Simulation summary

- FePd3Cu (Cmcm): EAM (force field) G_Hill 48.75 GPa, VRH-averaged elastic modulus E 133.4 GPa, ν (Hill average) 0.368, longitudinal sound velocity v_l (polycrystalline) 4.687 km s⁻¹, polycrystalline transverse sound velocity 2.139 km s⁻¹, θ_D from elastic constants 300.2 K
- Fe3Pt2Ni5 (P4/mmm): SevenNet-0 (machine-learned potential) G_Hill 58.00 GPa, VRH-averaged elastic modulus E 160.5 GPa, c11 360.6 GPa, c12 128.2 GPa, c13 201.0 GPa, c33 292.2 GPa
- Hf4Mn3Ir (Pmmm): SevenNet-0 (machine-learned potential) G_Hill 32.60 GPa, VRH-averaged elastic modulus E 92.01 GPa, ν (Hill average) 0.411, longitudinal sound velocity v_l (polycrystalline) 3.946 km s⁻¹, polycrystalline transverse sound velocity 1.532 km s⁻¹, θ_D from elastic constants 205.2 K
- ordered Al0.5In0.5O (I4mm): SG4 G_Hill 34.83 GPa, VRH-averaged elastic modulus E 94.52 GPa, InO–AlO mixing energy (I4/mmm endmembers as reference) -35.05 meV atom⁻¹, ν (Hill average) 0.357
- rutile TiO2 (P4_2/mnm): r2SCAN G_Hill 119.7 GPa, VRH-averaged elastic modulus E 306.9 GPa, c11 291.2 GPa, c12 198.3 GPa, c13 165.3 GPa, c33 517.1 GPa [experiment: shear modulus = 111 GPa (rutile), Young's modulus = 290 GPa (rutile), C11 = 267.4 GPa (rutile, single crystal), C12 = 176 GPa (rutile, single crystal, 293 K), C13 = 149 GPa (rutile, single crystal, 293 K), C33 = 484 GPa (rutile, single crystal, 293 K)]
- Mn4Fe2PtNi3 (P4mm): PET-OMat-S (machine-learned potential) G_Hill 51.21 GPa, VRH-averaged elastic modulus E 140.2 GPa, c11 223.2 GPa, c12 156.1 GPa, c13 170.9 GPa, c33 179.2 GPa
- PtAgGa2 (Pmc2_1): r2SCAN G_Hill 40.73 GPa, VRH-averaged elastic modulus E 108.6 GPa, ν (Hill average) 0.333, longitudinal sound velocity v_l (polycrystalline) 3.853 km s⁻¹, polycrystalline transverse sound velocity 1.927 km s⁻¹, θ_D from elastic constants 251.6 K
- Mg2CdZnO4 (Cmmm): PBEsol G_Hill 78.97 GPa, VRH-averaged elastic modulus E 203.7 GPa, frequency of the highest optical mode at Γ in the computed cell 550.1 cm-1, Cd3ZnO4–Mg3ZnO4 mixing energy (Cmmm endmembers as reference) 56.45 meV atom⁻¹, ν (Hill average) 0.290, longitudinal sound velocity v_l (polycrystalline) 6.823 km s⁻¹
- MgTa4Rh5 (P4/mmm): SevenNet-l3i5 (machine-learned potential) G_Hill 34.81 GPa, VRH-averaged elastic modulus E 98.39 GPa, c11 210.1 GPa, c12 161.6 GPa, c13 179.8 GPa, c33 265.7 GPa
- Co2Rh4Ni5 (P-1): MACE-MPA-0 (machine-learned potential) G_Hill 103.0 GPa, VRH-averaged elastic modulus E 267.9 GPa, frequency of the highest optical mode at Γ in the computed cell 238.2 cm-1, Rh6Ni5–Co6Ni5 mixing energy (P-1 endmembers as reference) 14.91 meV atom⁻¹, ν (Hill average) 0.301, longitudinal sound velocity v_l (polycrystalline) 6.004 km s⁻¹
- ordered LaP0.5As0.5 (P4/mmm): PET-OMat-S (machine-learned potential) G_Hill 38.32 GPa, VRH-averaged elastic modulus E 96.76 GPa, c11 115.4 GPa, c12 61.25 GPa, c13 26.56 GPa, c33 151.6 GPa
- MoPtPdNi (P4mm): PET-OMat-S (machine-learned potential) G_Hill 83.68 GPa, VRH-averaged elastic modulus E 221.5 GPa, c11 360.9 GPa, c12 112.1 GPa, c13 167.8 GPa, c33 269.6 GPa
- Au2Ag3 (R-3m): PET-MAD-S 1.6 (machine-learned potential) G_Hill 27.47 GPa, VRH-averaged elastic modulus E 75.86 GPa, c11 149.8 GPa, c12 88.67 GPa, c13 79.26 GPa, c33 160.7 GPa
- CuInSTe (Cc): PET-MAD-S 1.6 (machine-learned potential) G_Hill 22.52 GPa, VRH-averaged elastic modulus E 59.69 GPa, ν (Hill average) 0.326, longitudinal sound velocity v_l (polycrystalline) 3.965 km s⁻¹, polycrystalline transverse sound velocity 2.016 km s⁻¹, θ_D from elastic constants 229.0 K
- YRhCd4 (F-43m): r2SCAN G_Hill 45.66 GPa, VRH-averaged elastic modulus E 117.7 GPa, c11 154.4 GPa, c12 62.56 GPa, c44 45.49 GPa, frequency of the highest optical mode at Γ in the computed cell 259.6 cm-1
- FeCo3Ni2 (P-1): EAM (force field) G_Hill 63.53 GPa, VRH-averaged elastic modulus E 169.3 GPa, frequency of the highest optical mode at Γ in the computed cell 312.1 cm-1, ν (Hill average) 0.332, longitudinal sound velocity v_l (polycrystalline) 5.389 km s⁻¹, polycrystalline transverse sound velocity 2.700 km s⁻¹